Simulation summary

* single Ta atom on freestanding h-BN monolayer with a 21.8° tilt grain boundary of pentagon-heptagon (5-7) pairs containing N-N bonds, adsorbed from above, 96-atom sheet supercell: r²SCAN+rVV10 (remark: the cell has a second, opposite boundary) ε_HOMO relative to E_vac on the atom's side -3.88 eV, LUMO energy referenced to vacuum at the atom-bearing face -2.47 eV
* isolated Mo atom on suspended defect-free single-layer 2H-WSe2, strained 2% biaxially in tension, adsorption configuration, supercell of 81 atoms excluding the adatom: HSE06+rVV10 on r²SCAN+rVV10 geometries ε_HOMO relative to E_vac on the atom's side -4.22 eV, LUMO energy referenced to vacuum at the atom-bearing face -3.87 eV
* one Ta atom on suspended single-layer 1H-WSe2 with a vacancy cluster of one W plus three nearest-neighbour Se atoms, cut from the top face, adsorbed from above, 77-atom sheet supercell: HSE06+rVV10 on r²SCAN+rVV10 geometries ε_HOMO relative to E_vac on the atom's side -5.32 eV, LUMO energy referenced to vacuum at the atom-bearing face -4.70 eV
* one K atom on free-standing monolayer 1T-PtSe2 with two Se vacancies, one in each face and as close as they can be, where it lands, in a periodic sheet of 46 atoms: HSE06+rVV10 on r²SCAN+rVV10 geometries ε_HOMO relative to E_vac on the atom's side -4.83 eV, LUMO energy referenced to vacuum at the atom-bearing face -3.84 eV
* one K atom on free-standing monolayer h-BN with a four-atom hole (one B and its three neighbours), where it lands, in a periodic sheet of 68 atoms: r²SCAN+rVV10 ε_HOMO relative to E_vac on the atom's side -2.04 eV, LUMO energy referenced to vacuum at the atom-bearing face -1.72 eV
* single Cr atom on freestanding 1H-phase MoS2 monolayer with two S vacancies on opposite faces at nearest sites, adsorption configuration, supercell of 79 atoms excluding the adatom: HSE06+rVV10 on r²SCAN+rVV10 geometries ε_HOMO relative to E_vac on the atom's side -5.59 eV, LUMO energy referenced to vacuum at the atom-bearing face -4.39 eV
* one Pt atom on free-standing pristine monolayer 1T-PtSe2, where it lands, in a periodic sheet of 48 atoms: HSE06+rVV10 on r²SCAN+rVV10 geometries ε_HOMO relative to E_vac on the atom's side -5.83 eV, LUMO energy referenced to vacuum at the atom-bearing face -4.49 eV
* Li adatom on a free-standing 1T-PtSe2 monolayer containing a single top-layer Se vacancy, adsorbed from above, 47-atom sheet supercell: r²SCAN+rVV10 ε_HOMO relative to E_vac on the atom's side -4.96 eV, LUMO energy referenced to vacuum at the atom-bearing face -4.51 eV
* free-standing monolayer h-BN with a six-atom hole (one ring), periodically repeated sheet, 66 atoms in the repeat unit: r²SCAN+rVV10 top filled electronic level, measured from the vacuum level -5.41 eV, LUMO energy relative to the vacuum level -2.42 eV
* one Nb atom on free-standing pristine monolayer GaSe, where it lands, in a periodic sheet of 64 atoms: r²SCAN+rVV10 ε_HOMO relative to E_vac on the atom's side -3.98 eV, LUMO energy referenced to vacuum at the atom-bearing face -3.35 eV
* one Ca atom on free-standing monolayer 1H-MoS2 with a vacancy of one Mo and three of its S neighbours (cut from the upper face), where it lands from above, in a periodic sheet of 77 atoms: r²SCAN+rVV10 ε_HOMO relative to E_vac on the atom's side -5.50 eV, LUMO energy referenced to vacuum at the atom-bearing face -4.91 eV
* one Mn atom on suspended single-layer 1H-WS2 with a vacancy cluster of one W plus three nearest-neighbour S atoms, cut from the top face, adsorbed from above, 77-atom sheet supercell: HSE06+rVV10 on r²SCAN+rVV10 geometries ε_HOMO relative to E_vac on the atom's side -5.87 eV, LUMO energy referenced to vacuum at the atom-bearing face -5.37 eV